DFT results

We ran rev-vdW-DF2 on AbC AcB-stacked antiparallel bilayer PtS2 (1 GPa pressure applied perpendicular to the layers, first letter is the lowest site, anion sites in capitals) (remark: not checked against measurements; sensitive to the choice of valence shells) and found that its interlayer spacing between the facing atomic planes is 2.671 Å.
We ran LDA on a parallel bilayer of MoSe2 in AbA BcB stacking (at -4% biaxial strain, sites lettered from the bottom, anions in capitals) (remark: not checked against measurements) and found that its interlayer spacing between the facing atomic planes is 3.140 Å, its electrostatic potential step (vacuum above minus below) is -47.0 mV, its interlayer shear mode of rigid layers is 18.3 cm-1, its interlayer breathing mode of rigid layers is 28.2 cm-1, its splitting of the top two valence bands at K is 52 meV and its mean electrostatic potential at the upper layer's atoms minus the lower's is -42.6 mV.
We ran rev-vdW-DF2 on AbC AcB-stacked antiparallel bilayer HfSe2 (4 GPa pressure applied perpendicular to the layers, first letter is the lowest site, anion sites in capitals) (remark: not checked against measurements; sensitive to the choice of valence shells) and found that its interlayer spacing between the facing atomic planes is 2.748 Å.
We ran rev-vdW-DF2 on the polar AbA BcB configuration of parallel bilayer WSe2 (anion sites in capitals, lowest plane first, at a biaxial strain of +1%) (remark: not checked against measurements; sensitive to the choice of valence shells) and found that its interlayer spacing between the facing atomic planes is 3.168 Å.
When the polar AbA BcB configuration of parallel bilayer WS2 (anion sites in capitals, lowest plane first, at a biaxial strain of -2%) is calculated with LDA (remark: not checked against measurements), the interlayer spacing between the facing atomic planes is 2.969 Å, the electrostatic potential step (vacuum above minus below) is -70.4 mV, the interlayer shear mode of rigid layers is 19.1 cm-1, the interlayer breathing mode of rigid layers is 28.7 cm-1, the splitting of the top two valence bands at K is 80 meV and the mean electrostatic potential at the upper layer's atoms minus the lower's is -67.6 mV.
When an untwisted (0°) InSe bilayer with AbbA BccB interlayer registry (2 GPa pressure applied perpendicular to the layers, first letter is the lowest site, anion sites in capitals) is calculated with LDA (remark: not checked against measurements), the interlayer spacing between the facing atomic planes is 2.624 Å, the electrostatic potential step (vacuum above minus below) is -21.2 mV, the interlayer shear mode of rigid layers is 20.5 cm-1, the interlayer breathing mode of rigid layers is 35.7 cm-1 and the mean electrostatic potential at the upper layer's atoms minus the lower's is -23.2 mV.
When a bilayer of α-In2Se3 (fourfold side up) on α-In2Se3 (fourfold side down) in AbBcA BaCcB stacking (under a vertical pressure of 1 GPa, sites lettered from the bottom, anions in capitals) is calculated with optB86b-vdW (remark: not checked against measurements; a layer's own planes slip at some shifts, so it may keep its form only by symmetry; sensitive to the choice of valence shells), the interlayer spacing between the facing atomic planes is 2.768 Å.
When a bilayer of WSSe (Se-W-S from the bottom) on MoSSe (S-Mo-Se from the bottom) in AbA BcB stacking (sites lettered from the bottom, anions in capitals, strained to a common lattice) is calculated with r2SCAN+rVV10 (remark: not checked against measurements), the interlayer spacing between the facing atomic planes is 3.327 Å, the electrostatic potential step (vacuum above minus below) is 19.6 mV, the interlayer shear mode of rigid layers is 15.6 cm-1, the interlayer breathing mode of rigid layers is 28.4 cm-1 and the electron transfer from the lower layer to the upper is 0.14 ×10¹² cm⁻².
When the polar AbA BcB configuration of parallel bilayer MoS2 (anion sites in capitals, lowest plane first, at a biaxial strain of +4%) is calculated with optB86b-vdW (remark: not checked against measurements; sensitive to the choice of valence shells), the interlayer spacing between the facing atomic planes is 2.974 Å.
We ran rev-vdW-DF2 on a parallel bilayer of H-MoTe2 in AbA BcB stacking (at -4% biaxial strain, sites lettered from the bottom, anions in capitals) (remark: not checked against measurements; sensitive to the choice of valence shells) and found that its interlayer spacing between the facing atomic planes is 3.536 Å.
We ran rev-vdW-DF2 on AbC AcB-stacked antiparallel bilayer HfS2 (anion sites in capitals, lowest plane first, at a biaxial strain of +4%) (remark: not checked against measurements; sensitive to the choice of valence shells) and found that its interlayer spacing between the facing atomic planes is 3.026 Å.
We ran rev-vdW-DF2 on a bilayer of WSSe (S-W-Se from the bottom) in AbA BcB stacking (atomic planes listed from the bottom, A/B/C for anions and a/b/c for cations) (remark: not checked against measurements; sensitive to the choice of valence shells) and found that its interlayer spacing between the facing atomic planes is 3.090 Å.
We ran r2SCAN+rVV10 on a parallel bilayer of GaS in AbbA BccB stacking (sites lettered from the bottom, anions in capitals) and found that its interlayer spacing between the facing atomic planes is 3.184 Å, its interlayer shear mode of rigid layers is 16.2 cm-1 and its interlayer breathing mode of rigid layers is 30.1 cm-1.
When an AbA BaC-stacked antiparallel heterobilayer of MgCl2 on H-MoTe2 (stacking notation starts at the bottom, capitals mark anions, common in-plane lattice imposed on the layers) is calculated with r2SCAN+rVV10 (remark: not checked against measurements), the interlayer spacing between the facing atomic planes is 3.461 Å, the electrostatic potential step (vacuum above minus below) is 150.5 mV, the interlayer shear mode of rigid layers is 16.7 cm-1, the interlayer breathing mode of rigid layers is 34.2 cm-1 and the electron transfer from the lower layer to the upper is -3.38 ×10¹² cm⁻².
When an untwisted (0°) GaSe bilayer with AbbA BccB interlayer registry (atomic planes listed from the bottom, A/B/C for anions and a/b/c for cations) is calculated with r2SCAN+rVV10, the interlayer spacing between the facing atomic planes is 3.304 Å, the interlayer shear mode of rigid layers is 13.0 cm-1 and the interlayer breathing mode of rigid layers is 24.3 cm-1.
We ran optB86b-vdW on AbBcA BaCcB-stacked bilayer In2S3 (α-In2Se3 structure) with the tetrahedral sides facing outward (atomic planes listed from the bottom, A/B/C for anions and a/b/c for cations) (remark: not checked against measurements; a layer's own planes slip at some shifts, so it may keep its form only by symmetry; sensitive to the choice of valence shells) and found that its interlayer spacing between the facing atomic planes is 2.895 Å.
When a bilayer of H-WSTe (S-W-Te from the bottom) on WSe2 in AbA BcB stacking (sites lettered from the bottom, anions in capitals, strained to a common lattice) is calculated with rev-vdW-DF2 (remark: not checked against measurements; sensitive to the choice of valence shells), the interlayer spacing between the facing atomic planes is 3.032 Å.
When an antiparallel bilayer of CdI2-type CaCl2 on InSe in AbbA BaC stacking (stacking notation starts at the bottom, capitals mark anions, common in-plane lattice imposed on the layers) is calculated with LDA (remark: not checked against measurements), the interlayer spacing between the facing atomic planes is 2.890 Å, the electrostatic potential step (vacuum above minus below) is 49.0 mV, the interlayer shear mode of rigid layers is 19.6 cm-1 and the interlayer breathing mode of rigid layers is 34.9 cm-1.
When an antiparallel two-layer stack with HfS2 below, SnS2 above and atomic planes ordered AbC AcB from the bottom up (stacking notation starts at the bottom, capitals mark anions, common in-plane lattice imposed on the layers) is calculated with LDA (remark: not checked against measurements), the interlayer spacing between the facing atomic planes is 2.811 Å, the electrostatic potential step (vacuum above minus below) is 28.5 mV, the interlayer shear mode of rigid layers is 18.8 cm-1 and the interlayer breathing mode of rigid layers is 35.5 cm-1.
When a parallel bilayer of Bi2Se3 on InSe in AbbA BcAbC stacking (stacking notation starts at the bottom, capitals mark anions, common in-plane lattice imposed on the layers) is calculated with r2SCAN+rVV10 (remark: not checked against measurements), the interlayer spacing between the facing atomic planes is 3.016 Å, the electrostatic potential step (vacuum above minus below) is -3.2 mV, the interlayer shear mode of rigid layers is 11.8 cm-1, the interlayer breathing mode of rigid layers is 21.2 cm-1 and the electron transfer from the lower layer to the upper is 1.09 ×10¹² cm⁻².